First-principles data

At the PET-MAD-S 1.6 (machine-learned potential) level, Pd2Ge [P63/mmc] shows a mean atomic volume of 15 Å³/atom. At the DFT (PBEsol) level, rhombohedral Mg2AsCl [R3m, no. 160] (at the lattice parameters of Mg2PCl) shows a theoretical energy band gap of 0.0 eV. At the AM05 level, rhombohedral Mn2Se3 [R-3, no. 148] shows a magnetic moment of 0.0 μ_B/atom. At the rigid-ion Morse (force field) level, tetragonal SrSnO3 [P4/mbm, no. 127] (-2.25% biaxial strain parallel to (001), zero out-of-plane strain) shows an E_strained − E_unstrained of 14.96 meV/atom and an average in-plane stress (tensile positive) of -8.470 GPa.